Simulation summary

At the r²SCAN level, Co2GaIr4W (space group P4/mmm) shows a ρ_calc of 17.45 g/cm³, a decomposition energy ΔEd (compound minus competing phases) of 57 meV per atom, an E_coh of 6.33 eV per atom and an electronic DOS g(EF) of 0.43 per eV per atom.

According to r2SCAN+U, Na2NiIO6 (space group P21/c) has an average volume per atom of 11.0 A^3/atom.

According to r2SCAN+rVV10, CuHgITe (space group Pmc21) has a ρ_calc of 7.03 g/cm³ and an E_coh of 2.39 eV per atom.

According to r²SCAN, KY2CuS4 (space group C2/m) has a ρ_calc of 3.69 g/cm³, an E_coh of 4.98 eV per atom and an electronic DOS g(EF) of 0.043 per eV per atom.

At the r²SCAN level, HfNb4PTi2 (space group Cmcm) shows an average volume per atom of 17.4 A^3/atom.

At the r2SCAN+D4 level, HfI5Nb (space group P-1) shows an average volume per atom of 34.2 A^3/atom.

At the r2SCAN+U level, MgMoO4 (magnesium molybdate) (space group F-43m) shows a ρ_calc of 1.97 g/cm³ and a decomposition energy ΔEd (compound minus competing phases) of 68 meV per atom.

According to PET-OMATPES, in a cluster expansion on structures that the potential relaxed and DFT didn't, AsFeGeMn3 (space group Pmm2) (pair: As Ge) has a proportion of antisites at 1000 K predicted by a cluster expansion of machine learning interatomic potential energies of 50 % and an E_ord (MLIP-CE) of 0.0 meV per atom.

According to r2SCAN+rVV10, Br6Ca2Sr (space group R-3) has an average volume per atom of 33.6 A^3/atom.

At the r2SCAN+rVV10 level, AcNaTe2 (space group Fm-3m) shows a ρ_calc of 6.58 g/cm³ and an E_coh of 4.01 eV per atom.

According to HSE06, CdMgO6Se2 (space group P21/c) has a calculated smallest valence-to-conduction band separation at the same k-point of 5.34 eV.

According to PBE, BrMn3O4 (space group P4/nmm) has a ρ_calc of 3.72 g/cm³, a decomposition energy ΔEd (compound minus competing phases) of 46 meV per atom and an E_coh of 4.66 eV per atom.